Task: estimate the RPA@r2SCAN result for VRu (P4/mmm).
Answer: formation energy per atom -0.27 eV/atom

Task: estimate the PET-OMAD-S (machine-learned potential) result for Ru3Zr2Si (P-3m1).
Answer: formation energy per atom -0.68 eV/atom

Task: estimate the DFT-PBEsol result for ordered Mg0.2Cd0.8Te0.4Se0.6 (P1).
Answer: ρ 5.330 g/cm³, mean distance to the closest neighbouring atom 2.647 Å, cell length a 6.224 Å, b-axis length 7.616 Å, c-axis lattice parameter 7.620 Å and average Cd-site bond length (4 nearest neighbors) 2.702 Å

Q: What does DFT (r2SCAN) give for TaTi3Au2 (Amm2)?
A: The lowest zone-centre optic mode frequency (negative when imaginary) is 55.51 cm-1.